| Crystal | Case | Theory | Remark | Gallium-69 contact hyperfine constant [MHz] | b(⁶⁹Ga) (axial hf term, A∥ = a + 2b) [MHz] |
|---|---|---|---|---|---|
| gallium(III) nitride | Cd–Zn defect pair (Cd_Ga–Zn_Ga), charge 0, spin 1, about C1 symmetry, nucleus: Ga with 4 N at 1.93 to 1.95 Å, 1.93 Å from the atom with the most spin, mean of 2 alike | HSE06 hybrid DFT | the isotropic part lacks core polarization | -44.5 | -0.79 |